First-principles data

CsHgCdF6 [C2/m] was studied in r2SCAN, where its mercury electric field gradient (Vzz) equals -11.3 ×10²¹ V/m² and its Hg quadrupolar asymmetry parameter ηQ equals 0.60.
GaSr₈Zn₂ [No. 12] was studied in r2SCAN, where its zinc electric field gradient (Vzz) equals -2.08 ×10²¹ V/m², its Zn quadrupolar asymmetry parameter ηQ equals 0.83, its unsigned quadrupole coupling constant (QCC) of Zn equals 6.14 MHz, its position of the highest-frequency peak in the zinc NQR spectrum equals 1.67 MHz, its gallium electric field gradient (Vzz) equals 3.15 ×10²¹ V/m² and its Ga quadrupolar asymmetry parameter ηQ equals 0.59.